Computed values

gaseous Mo(C6H6), name: (benzene)molybdenum / PBE0-D3(BJ)//ωB97X-D3(BJ) (remark: not checked against measurements) / vertical ionization energy: 5.81 eV / adiabatic ionization energy: 5.81 eV / vertical electron affinity: 0.46 eV / adiabatic electron affinity: 0.51 eV / anion vertical detachment energy: 0.49 eV
gaseous SeH(NEtMe), name: (ethylmethylamido)hydridoselenium / ωB97M-V//ωB97X-D3(BJ) (remark: not checked against measurements) / vertical ionization energy: 8.87 eV / adiabatic electron affinity (the anion is in loosely held pieces): 0.49 eV / anion vertical detachment energy (the anion is in loosely held pieces): 2.49 eV
gaseous Ta(OH)2, name: dihydroxotantalum / r2SCAN-D4//ωB97X-D3(BJ) (remark: not checked against measurements; a ground state's spin is unsure) / vertical ionization energy: 7.11 eV / adiabatic ionization energy: 6.88 eV / vertical electron affinity: 0.17 eV / adiabatic electron affinity: 0.28 eV
gaseous C3H8, name: propane / B2GP-PLYP-D3(BJ)//ωB97X-D3(BJ) / vertical ionization energy: 11.86 eV / adiabatic ionization energy: 10.71 eV
gaseous SbH2(NH2), name: amidodihydridoantimony / CCSD(T)//ωB97X-D3(BJ) (remark: not checked against measurements) / vertical ionization energy: 9.69 eV / adiabatic ionization energy: 8.59 eV
gaseous Mo(iPrCp)H2, name: dihydrido(isopropylcyclopentadienyl)molybdenum / B2GP-PLYP-D3(BJ)//ωB97X-D3(BJ) (remark: not checked against measurements) / vertical ionization energy: 7.48 eV / adiabatic ionization energy (the cation is rearranged): 6.27 eV / vertical electron affinity: 0.69 eV
gaseous InCl2(OSiH3), name: dichloro(siloxo)indium / PBE0-D3(BJ)//ωB97X-D3(BJ) (remark: not checked against measurements) / vertical ionization energy: 10.74 eV / vertical electron affinity: 1.14 eV / adiabatic electron affinity: 2.41 eV / anion vertical detachment energy: 3.49 eV
gaseous PbF, name: lead monofluoride / r2SCAN-D4//ωB97X-D3(BJ) (remark: not checked against measurements) / vertical ionization energy: 7.65 eV / adiabatic ionization energy: 7.59 eV / vertical electron affinity: 0.98 eV / adiabatic electron affinity: 1.07 eV / anion vertical detachment energy: 1.12 eV
gaseous LaCl2(NMe2), name: dichloro(dimethylamido)lanthanum / CCSD(T)//ωB97X-D3(BJ) (remark: not checked against measurements) / vertical ionization energy: 8.53 eV / adiabatic ionization energy: 7.71 eV / vertical electron affinity: 0.89 eV / adiabatic electron affinity: 1.02 eV / anion vertical detachment energy: 1.12 eV
gaseous GaCl(OiPr), name: chloro(isopropoxo)gallium / r2SCAN-D4//ωB97X-D3(BJ) (remark: not checked against measurements) / vertical ionization energy: 8.42 eV / vertical electron affinity: 1.78 eV / adiabatic electron affinity: 2.57 eV / anion vertical detachment energy: 3.17 eV
gaseous InMe(SiMe3), name: methyl(trimethylsilyl)indium / B2GP-PLYP-D3(BJ)//ωB97X-D3(BJ) (remark: not checked against measurements) / vertical ionization energy: 6.20 eV / adiabatic ionization energy: 5.31 eV / vertical electron affinity: 0.70 eV / adiabatic electron affinity: 1.28 eV / anion vertical detachment energy: 1.64 eV
gaseous Al(MeCp)Me, name: methyl(methylcyclopentadienyl)aluminium / r2SCAN-D4//ωB97X-D3(BJ) (remark: not checked against measurements) / vertical ionization energy: 6.09 eV / adiabatic ionization energy: 5.02 eV / vertical electron affinity: 0.11 eV / adiabatic electron affinity (the anion is rearranged): 0.82 eV / anion vertical detachment energy (the anion is rearranged): 1.72 eV
gaseous Hmmp, name: 1-methoxy-2-methyl-2-propanol / B2GP-PLYP-D3(BJ)//ωB97X-D3(BJ) / vertical ionization energy: 10.15 eV / adiabatic ionization energy: 8.73 eV
gaseous ZrCl(NMe2)2, name: chlorobis(dimethylamido)zirconium / ωB97M-V//ωB97X-D3(BJ) (remark: not checked against measurements) / vertical ionization energy: 6.02 eV / adiabatic ionization energy: 5.94 eV / vertical electron affinity: 0.26 eV / adiabatic electron affinity: 0.40 eV / anion vertical detachment energy: 0.47 eV
gaseous SnCl(NH2), name: amidochlorotin / B2GP-PLYP-D3(BJ)//ωB97X-D3(BJ) (remark: not checked against measurements) / vertical ionization energy: 9.70 eV / adiabatic ionization energy: 9.01 eV / vertical electron affinity: 0.41 eV / adiabatic electron affinity: 0.80 eV / anion vertical detachment energy: 1.38 eV
gaseous GaH3(thf), name: trihydrido(tetrahydrofuran)gallium / r2SCAN-D4//ωB97X-D3(BJ) (remark: not checked against measurements) / vertical ionization energy: 9.49 eV / adiabatic ionization energy: 8.45 eV
gaseous GaH2(SiMe3), name: dihydrido(trimethylsilyl)gallium / r2SCAN-D4//ωB97X-D3(BJ) (remark: not checked against measurements) / vertical ionization energy: 8.59 eV / adiabatic ionization energy: 7.75 eV / vertical electron affinity: 0.53 eV / adiabatic electron affinity: 0.71 eV / anion vertical detachment energy: 1.18 eV
gaseous PH2(SiMe3), name: (trimethylsilyl)phosphine / B2GP-PLYP-D3(BJ)//ωB97X-D3(BJ) (remark: not checked against measurements) / vertical ionization energy: 9.05 eV / adiabatic ionization energy: 8.19 eV
gaseous Cu(PH3), name: (phosphine)copper / ωB97M-V//ωB97X-D3(BJ) (remark: not checked against measurements) / vertical ionization energy: 5.79 eV / adiabatic ionization energy: 5.73 eV / vertical electron affinity: 0.28 eV / adiabatic electron affinity (the anion is in loosely held pieces): 0.82 eV / anion vertical detachment energy (the anion is in loosely held pieces): 1.21 eV
gaseous SiF(OH), name: fluoro(hydroxo)silicon / PBE0-D3(BJ)//ωB97X-D3(BJ) (remark: not checked against measurements) / vertical ionization energy: 10.37 eV / adiabatic ionization energy: 9.74 eV
gaseous W(PF3)3, name: tris(trifluorophosphine)tungsten / PBE0-D3(BJ)//ωB97X-D3(BJ) (remark: not checked against measurements) / vertical ionization energy: 8.66 eV / adiabatic ionization energy: 8.13 eV / vertical electron affinity: 2.10 eV / adiabatic electron affinity: 2.28 eV / anion vertical detachment energy: 2.46 eV
gaseous Ta(NtBu)(NMe2)2, name: (tert-butylimido)bis(dimethylamido)tantalum / B2GP-PLYP-D3(BJ)//ωB97X-D3(BJ) (remark: not checked against measurements) / vertical ionization energy: 6.25 eV / adiabatic ionization energy: 5.67 eV / vertical electron affinity: 0.47 eV / adiabatic electron affinity: 0.54 eV / anion vertical detachment energy: 0.55 eV
gaseous SiCl3(NiPr2), name: trichloro(diisopropylamino)silane / PBE0-D3(BJ)//ωB97X-D3(BJ) (remark: not checked against measurements) / vertical ionization energy: 8.50 eV / adiabatic ionization energy: 8.05 eV / adiabatic electron affinity: 0.23 eV / anion vertical detachment energy: 2.36 eV
gaseous ClO2, name: chlorine dioxide / B2GP-PLYP-D3(BJ)//ωB97X-D3(BJ) (remark: not checked against measurements) / vertical ionization energy: 10.47 eV / adiabatic ionization energy: 10.43 eV / vertical electron affinity: 1.57 eV / anion vertical detachment energy: 2.24 eV
gaseous SbO(OH)2, name: dihydroxooxoantimony / PBE0-D3(BJ)//ωB97X-D3(BJ) (remark: not checked against measurements) / vertical ionization energy: 10.38 eV / adiabatic ionization energy (the cation is rearranged): 9.23 eV / vertical electron affinity: 2.78 eV / adiabatic electron affinity: 3.22 eV / anion vertical detachment energy: 3.49 eV
gaseous Mg(NMe2)(OH), name: (dimethylamido)(hydroxo)magnesium / CCSD(T)//ωB97X-D3(BJ) (remark: not checked against measurements) / vertical ionization energy: 7.66 eV / adiabatic electron affinity: 0.40 eV / anion vertical detachment energy: 1.02 eV
gaseous ZrCl(OH)2, name: chlorodihydroxozirconium / PBE0-D3(BJ)//ωB97X-D3(BJ) (remark: not checked against measurements) / vertical ionization energy: 7.10 eV / adiabatic ionization energy: 6.85 eV / vertical electron affinity: 0.38 eV / adiabatic electron affinity: 0.53 eV / anion vertical detachment energy: 0.99 eV
gaseous ScCl2, name: scandium dichloride / r2SCAN-D4//ωB97X-D3(BJ) (remark: not checked against measurements) / vertical ionization energy: 7.58 eV / adiabatic ionization energy: 6.94 eV / adiabatic electron affinity: 1.44 eV
gaseous MoO2Et, name: ethyldioxomolybdenum / PBE0-D3(BJ)//ωB97X-D3(BJ) (remark: not checked against measurements) / vertical ionization energy: 8.41 eV / adiabatic ionization energy: 8.24 eV / vertical electron affinity: 1.17 eV / adiabatic electron affinity (the anion is rearranged): 2.59 eV / anion vertical detachment energy (the anion is rearranged): 3.39 eV
gaseous CFBrI2, name: bromofluorodiiodomethane / PBE0-D3(BJ)//ωB97X-D3(BJ) / vertical ionization energy: 9.19 eV
gaseous PO(OH)2, name: dihydroxooxophosphorus / B2GP-PLYP-D3(BJ)//ωB97X-D3(BJ) (remark: not checked against measurements) / vertical ionization energy: 9.47 eV / adiabatic ionization energy: 8.06 eV / vertical electron affinity: 1.29 eV / adiabatic electron affinity: 2.32 eV / anion vertical detachment energy: 3.29 eV
gaseous AsH(vinyl), name: hydrido(vinyl)arsenic / CCSD(T)//ωB97X-D3(BJ) (remark: not checked against measurements) / vertical ionization energy: 8.18 eV / adiabatic ionization energy: 8.14 eV / vertical electron affinity: 1.17 eV / adiabatic electron affinity: 1.28 eV / anion vertical detachment energy: 1.27 eV